{"formula": "Ba2OTe", "sg": "P4/nmm", "case": "(001) surface", "xc": "r²SCAN", "IP [eV]": 4.09}
{"formula": "Cl₂Sr₂Te(0001) slab", "sg": "P3̄m1", "xc": "r²SCAN", "IP [eV]": 5.62}
{"formula": "AlAsO3", "sg": "Pnma", "case": "(010) surface", "xc": "r²SCAN", "IP [eV]": 5.21}
{"formula": "LiSiBO4", "sg": "I-4", "case": "(100) surface", "xc": "r2SCAN+rVV10", "IP [eV]": 7.72}
{"formula": "Ag2SnTeS2", "sg": "Cmc21", "case": "(100) surface", "xc": "r2SCAN+rVV10", "IP [eV]": 5.51}
{"formula": "zircon LuO₄V(100) slab", "xc": "r²SCAN", "IP [eV]": 7.68}
{"formula": "Mg₂SeTe(112̄0) slab", "sg": "R3m", "xc": "r²SCAN", "IP [eV]": 5.97}
{"formula": "In₄S₅Se(021) slab", "sg": "Pmmn", "xc": "r²SCAN", "IP [eV]": 6.36}